DFT results

optB86b-vdW on r2SCAN geometries gives Os migration by the vacancy mechanism in TaSi2 (P6222) (on Ta's site, paired with a vacancy of Ta) (remark: not checked against measurements; an upper bound; activation energies built on it missed their lab check) a migration barrier in all three dimensions of 5.72 eV and a maximum saddle-point energy of the dopant-moving jumps, with the lowest dopant–vacancy pair as zero of 4.48 eV. r2SCAN on HSE06 geometries predicts that the (Ag<sub>Zn</sub>–Mg<sub>Zn</sub>) defect complex in zinc oxide (ZnO) (charge 0, spin 1/2, about C1 symmetry, nucleus: O with 1 Mg at 1.92 Å, 2 Zn at 1.97 to 1.99 Å and 1 Ag at 2.09 Å, 2.09 Å from the atom with the most spin) (remark: in a test radical the isotropic part was over 25% off the all-electron value) has a ¹⁷O hyperfine coupling (A<sub>xx</sub> + A<sub>yy</sub> + A<sub>zz</sub>)/3 of -23.9 MHz and an electron–nuclear dipolar coupling constant T for ¹⁷O (A∥ = A<sub>iso</sub> + 2T) of -22.7 MHz. RPBE ΔSCF on r2SCAN+rVV10 geometries predicts that a surface Mo atom (bonded to 2 O and 10 Mo, and to Mo of the adsorbate; 1.2 Å below the adsorbate-free surface's top heavy atom) beside the adsorbed product of the step MoO2Cl2 → MoO2Cl* + Cl* on p(2×1)-O/Mo(110) (0.5 ML, threefold hollow) (coverage 0.89 per nm²) (remark: its lab check passed, but had no case like this; the product may have lower forms) has a Mo 3d5/2 core-level binding energy relative to E<sub>F</sub> (calibrated against one experimental peak) of 228.08 eV and a ΔBE(Mo 3d5/2) vs. the substrate peak of 0.18 eV. harmonic transition-state theory on RPBE//rev-vdW-DF2 predicts that the reaction SiHCl3* → SiHCl2* + Cl* on Si-terminated NbSi2(10-12) precovered with 3.9 CH3O per nm² (1.53 nm² cell) (remark: the path may rise further; only an estimate, as no saddle converged; may be too fast, as any rise to the separated fragments isn't counted) has a log10 of the probability of reaction per impinging gas molecule at 300 °C, provided the layer does not block it of -12.4.